Crystal & System & Functional & Remark & Zn 1s binding energy shift without final-state effects, relative to the Zn average in the defect-free film [eV] & Initial-state contribution to the Zn 1s binding energy shift, referenced to the same atom with no defect present [eV] \\
\hline
amorphous indium gallium zinc oxide with an atomic ratio of In:Ga:Zn = 5:1:3 & Zn atom (bonded to 4 O; 3.97 Å from the defect) at an O vacancy (charge 0; the missing O was bonded to 4 In; nearest metals In at 1.8 Å, In at 1.9 Å, In at 1.9 Å, In at 3.6 Å and In at 3.7 Å) & r²SCAN & not checked against measurements; a learned potential made the glass; with the core hole its sign may differ & -0.44 & 0.05 \\
amorphous indium gallium zinc oxide with an atomic ratio of In:Ga:Zn = 1:3:2 & Zn atom (neighbours O at 1.93, 1.94 and 2.13 Å; H at 1.68 Å; nearest metal Ga at 2.98 Å; 1.68 Å from the defect) at an O vacancy holding one H (charge +1; as H on metal; the missing O was bonded to 2 In, 1 Ga and 1 Zn; nearest metals In at 2.0 Å, Zn at 2.1 Å, In at 2.4 Å, Ga at 3.0 Å and Ga at 3.3 Å) & r²SCAN & not checked against measurements; a learned potential made the glass; without the cell's charged background, about 0.2 eV higher per unit of positive charge; with the core hole its sign may differ & 0.74 & 0.60 \\
a-GaZnO (Ga:Zn = 1:2) & Zn atom (bonded to 3 O and 1 H; to 4 O without the defect; 1.89 Å from the defect) at an O vacancy holding one H (charge -1; as H on metal; the missing O was bonded to 2 Ga and 1 Zn; nearest metals Zn at 1.8 Å, Ga at 1.9 Å, Ga at 2.1 Å, Zn at 2.7 Å and Ga at 3.4 Å) & r²SCAN & not checked against measurements; a learned potential made the glass; metals trap two of the electrons, and in HSE06 such forms are almost never as stable as charge +1; without the cell's charged background, about 0.2 eV higher per unit of positive charge; with the core hole its sign may differ & 0.15 & 0.28 \\
amorphous In-Ga-Zn oxide (In:Ga:Zn = 1:3:6) & Zn atom (bonded to 3 O; to 4 O without the defect; 1.81 Å from the defect) at an O vacancy with one H 2.9 Å away (charge -1; as H on metal; the missing O was bonded to 1 Ga and 2 Zn; the metals nearest to the vacant site are Ga at 1.5 Å, Zn at 1.7 Å, Zn at 1.8 Å, Zn at 2.7 Å and Ga at 3.3 Å) & r²SCAN & not checked against measurements; a learned potential made the glass; metals trap two of the electrons, and in HSE06 such forms are almost never as stable as charge +1; without the cell's charged background, about 0.2 eV higher per unit of positive charge; with the core hole its sign may differ & 0.51 & 0.60 \\
a-GaZnO (Ga:Zn = 2:1) & Zn atom (bonded to 5 O; 2.66 Å from the defect) at interstitial H (charge -1; as a hydroxyl; nearest metals Ga at 2.4 Å, Zn at 2.7 Å, Ga at 2.7 Å, Ga at 3.0 Å and Zn at 3.1 Å) & r²SCAN & not checked against measurements; a learned potential made the glass; metals trap two of the electrons; without the cell's charged background, about 0.2 eV higher per unit of positive charge; with the core hole its sign may differ & -0.11 & -0.01 \\
a-GaZnO (Ga:Zn = 1:5) & Zn atom (bonded to 4 O; 3.93 Å from the defect) at an O vacancy holding two H (charge 0; as two H on metals; the missing O was bonded to 4 Zn; nearest metals Zn at 1.6 Å, Zn at 2.1 Å, Zn at 2.1 Å, Zn at 2.7 Å and Zn at 3.5 Å) & r²SCAN & not checked against measurements; a learned potential made the glass; includes a lasting rearrangement of the glass; with the core hole its sign may differ & 0.12 & 0.24 \\
amorphous In-Ga-Zn oxide (In:Ga:Zn = 1:1:4) & Zn atom (bonded to 5 O; 3.47 Å from the defect) at interstitial H (charge -1; as a hydroxyl; nearest metals Zn at 2.5 Å, In at 2.6 Å, Zn at 2.9 Å, In at 2.9 Å and Zn at 3.4 Å) & r²SCAN & not checked against measurements; a learned potential made the glass; metals trap two of the electrons, and in HSE06 such forms are almost never as stable as charge +1; includes a lasting rearrangement of the glass; without the cell's charged background, about 0.2 eV higher per unit of positive charge; with the core hole its sign may differ & -0.05 & 0.00 \\
amorphous In-Zn oxide (In:Zn = 2:1) & Zn atom (bonded to 4 O; 3.89 Å from the defect) at an O vacancy (charge +2; the missing O was bonded to 3 In and 1 Zn; nearest metals In at 2.3 Å, In at 2.5 Å, In at 2.6 Å, In at 2.8 Å and Zn at 2.9 Å) & r²SCAN & not checked against measurements; a learned potential made the glass; includes a lasting rearrangement of the glass; without the cell's charged background, about 0.2 eV higher per unit of positive charge; with the core hole its sign may differ & 0.25 & -0.27 \\